| Compound | Theory | Remark | Result |
|---|---|---|---|
| TiSb2 on β-Ga2O3(100) | r2SCAN with HSE06 band edges | this method failed its lab check | n-type SBH 0.13 eV; p-type SBH 4.06 eV |
| Pm-3m CoAl (110) on a P21/c As2Se3 (010) substrate | r2SCAN+rVV10 with HSE06 band edges | this method failed a lab check: a barrier's change between two metals on one substrate | n-type SBH 1.50 eV; p-type SBH 0.46 eV |
| TiAl/O-terminated diamond (110) metal-semiconductor junction | r2SCAN with HSE06 band edges | this method failed its lab check | n-type SBH 3.08 eV; p-type SBH 2.22 eV |
| monolayer h-BN on HfN(100) | r2SCAN+rVV10 with HSE06 band edges | - | n-type SBH 0.634 eV; p-type SBH 4.987 eV |
| P-6m2 MoC (10-10) on a Pnma LaScO3 (001) substrate | r2SCAN+rVV10 with HSE06 band edges | this method failed a lab check: a barrier's change between two metals on one substrate | n-type SBH 2.46 eV; p-type SBH 3.38 eV |
| RhPb/Ge (100) metal-semiconductor junction | r2SCAN with HSE06 band edges | this method failed its lab check | n-type SBH 0.64 eV; p-type SBH 0.02 eV |
| a-Zr0.7Al0.3O1.85 gate dielectric on 4H-SiC | r2SCAN with hybrid band edges | a learned potential made the glass; this method failed a lab check: barrier for electrons | conduction band offset (CBO, the insulator minus the semiconductor) 0.683 eV |
| monolayer antimonene/Ir (110) | r2SCAN+rVV10 with HSE06 band edges | the sheet didn't stay whole; this method failed a lab check: a barrier's change between two contacts, against spectra | n-type SBH 0.892 eV; p-type SBH 0.578 eV |